compound & system & method & remark & result \\
\hline
gas-phase reaction GaH2(NHtBu) → GaH + tBuNH2 & - & PBE0-D3(BJ) & not checked against measurements & enthalpy of activation at 298 K (one step) 235.6 kJ mol⁻¹; ΔS‡ (298 K, 1 bar), one step 9 J/(mol K) \\
gas-phase reaction B(OiPr)3 + H2S → B(OiPr)2(SH) + iPrOH & - & ωB97M(2)//PBE0-D3(BJ) & not checked against measurements; the barrier from the reactants' complex may be much higher & apparent enthalpy barrier of the single step at 298 K, relative to infinitely separated reactants 117.6 kJ mol⁻¹ \\
gas-phase reaction Si(OCH3)3(CH2CH2CH3) + cyclo[NHSiH2NHSiH2] → Si(OCH3)2(CH2CH2CH3)(cyclo[NSiH2NHSiH2]) + CH3OH & second reactant: a molecular model of a silazane ring of two Si; surface modeled: silicon nitride & ωB97M-V//ωB97X-D3(BJ) & not checked against measurements; a structure keeps a stray imaginary mode & enthalpy of activation at 298 K (singlet pathway, from separated reactants) 113.7 kJ mol⁻¹ \\
oxidative addition reaction PtCl2(CO)2 + CH4 → PtH(CH3)Cl2(CO)2 in the gas phase & - & PW6B95-D3(BJ)//ωB97X-D3(BJ) & the same calculation in ωB97M-V missed its lab check on activation energies & enthalpy of activation at 298 K (singlet pathway, from separated reactants) 226.7 kJ mol⁻¹ \\